Calculated properties

Compound & System & Method & Remark & Base-10 logarithm of the per-site net rate in s⁻¹ at 150 °C, assuming no competing reactions & Base-10 logarithm of the per-site net rate in s⁻¹ at 250 °C, assuming no competing reactions & Base-10 logarithm of the per-site net rate in s⁻¹ at 350 °C, assuming no competing reactions \\
\hline
amorphous HfO$_{2}$ film surface with an areal OH density of 6.7/nm² & reaction [C6H6N]* + HfCp(OMe)3 → OMe* + [C6H6N]Hf(C5H5)(OMe)2 (HfCp(OMe)3 = (cyclopentadienyl)trimethoxohafnium) at a full inhibitor layer of aniline (bound by aniline + OH* → C6H6N* + H2O; 4.2 per nm²), less one molecule per cell,, supercell area 1.19 nm², p$_{gas}$ = 10 Pa & transition-state theory on optB88-vdW//r2SCAN+rVV10 & not checked against measurements; from a constrained structure, not a true saddle; in the adsorbed product the ligand only bridges to the surface; one patch of a glass that a learned potential made; the products lie above the transition state; with estimated vibrations & -7.2 & -7.7 & -8.0 \\